| compound | symmetry | case | theory | remark | substitution energy [eV] |
|---|---|---|---|---|---|
| TaSiC2 | P3m1 | substitutional Ga on the Si site (GaSi) (site 3 of 3), on 1 of 9 sublattice sites | PBE | - | 0.90 |
| GeBi2S2Te2 | - | substitutional Se on the S site (SeS) (6-fold site) in a sheet, on 1 of 8 sublattice sites | PBEsol | - | 0.10 |
| TiTaSi2 | Immm | As substituting for Si, under +1% of biaxial strain in the (010) plane (on the ordered crystal's own axes), 1 in 16 | MACE-MPA-0 (machine-learned potential) | - | 0.24 |
| Li2ClBr | P4/mmm | substitutional Pb on the Li site (PbLi) (next to 2 Br and 4 Cl), on 1 of 16 sublattice sites | SevenNet-0 (machine-learned potential) | doubtful: it relaxed to a cell whose proportions differ from the given one's by over 8% | 2.29 |
| Al4PAs3 | R3m | substitutional Ga on the Al site (GaAl) (site 1 of 4), +3% equibiaxial strain in (0001) ∥ cubic {111}, replacing 1 in every 16 | PBEsol | - | 0.37 |
| Sn3Si5 | P1 | substitutional As on the Si site (AsSi) (site 4 of 5), on 1 of 20 sublattice sites | PET-OMAD-S (machine-learned potential) | - | 0.29 |
| K4Br3Cl | Im-3m | O substituting for Br, 1 in 12 | MACE-MPA-0 (machine-learned potential) | - | 2.37 |
| SnSi | F-43m | substitutional B on the Sn site (BSn), on 1 of 16 sublattice sites | PBEsol | - | 0.64 |
| CaCuP | P63/mmc | Ge substituting for P, 1 in 8 | r2SCAN | - | 1.47 |
| Sn2S3Se | P3m1 | substitutional Cl on the S site (ClS) (site 3 of 3), on 1 of 12 sublattice sites | LDA | doubtful: it includes the strain energy of another functional's geometry | -0.56 |
| SnSi5C6 | P3m1 | substitutional B on the C site (BC) (site 6 of 6), on 1 of 24 sublattice sites | PBEsol | doubtful | 0.80 |
| Sc3In2N5 | C2/m | substitutional Cd on the In site (CdIn), on 1 of 6 sublattice sites | PBEsol | doubtful: it includes the strain energy of another functional's geometry | 1.45 |
| SnSi5Ge6 | Pmm2 | substitutional P on the Ge site (PGe) (site 4 of 4), on 1 of 12 sublattice sites | r2SCAN | doubtful: it includes the strain energy of another functional's geometry | 0.23 |
| titania (TiO2) | Pnma | substitutional Br on the O site (BrO) (2-fold site), on 1 of 16 sublattice sites | MACE-MPA-0 (machine-learned potential) | doubtful | 3.22 |
| Hf5Si3N | P63/mcm | substitutional vanadium on the Hf site (8-fold site), on 1 of 20 sublattice sites | MACE-MPA-0 (machine-learned potential) | - | 0.44 |
| ZrMoS4 | P-6m2 | P substituting for S (next to 3 Zr), under -1.6% of biaxial strain in the (0001) plane, 1 in 16 | LDA | doubtful: it includes the strain energy of another functional's geometry | 2.63 |